Compound  Space group  Theory  Energy above hull [meV/atom]  Density [g/cm³]  Formation energy with spin-orbit coupling [eV/atom]
Li4Mn3Ti3Sn2O16  Cm  r2SCAN+U  37  4.58  -2.486